r2SCAN+rVV10 run on trigonal Ti2O (10-10) on an orthorhombic SrSi6N8 (100) substrate finished: shortest distance across = 2.07 Å, interface dipole = -0.26 eV
r2SCAN+rVV10 run on orthorhombic TiGe2 (111) on a tetragonal BaTiO3 (210) substrate finished: shortest distance across = 1.85 Å, interface dipole = 1.20 eV
r2SCAN+rVV10 run on hexagonal V2AlC (0001) on a rhombohedral Ga2O3 (0001) substrate finished: shortest distance across = 2.25 Å, interface dipole = 1.41 eV
r2SCAN+rVV10 run on orthorhombic Ba2ZnBi2 (010) on a SiO2 (110) [I-42d] substrate finished: shortest distance across = 2.62 Å
r2SCAN+rVV10 run on rhombohedral PtTe (0001) on an orthorhombic SrCaGe (100) substrate finished: shortest distance across = 3.14 Å, interface dipole = 2.40 eV
r2SCAN+rVV10 run on cubic Fe (110) on a rhombohedral KPrS2 (10-14) substrate finished: shortest distance across = 2.36 Å, interface dipole = 1.91 eV
r2SCAN+rVV10 run on hexagonal YGa2 (11-20) on an orthorhombic V2MoO8 (010) substrate finished: shortest distance across = 2.23 Å, interface dipole = -1.62 eV
r2SCAN+rVV10 run on NaCl-type NdS (100) on a cubic ScPtSb (100) substrate finished: shortest distance across = 2.32 Å, interface dipole = -1.65 eV